Computed values

HfFePdAl (I-4m2), Ni_Al, 1 in every 8 substituted / r2SCAN / substitution energy: 1.78 eV
Zr2InGa2 (P4/mbm) / LDA / density of states within about 0.4 eV of the Fermi level: 0.486 states/eV per atom
Hf6Si2P (P31m), neutral V_Si, calculated in a cell of 54 atoms / HSE06 / density of states within about 0.4 eV of the Fermi level: 0.307 states/eV per atom
LaPt, (110)-oriented film, about 13 Å thick, with gadolinium in place of the outermost lanthanum / HISS / calculated band gap: 0.00 eV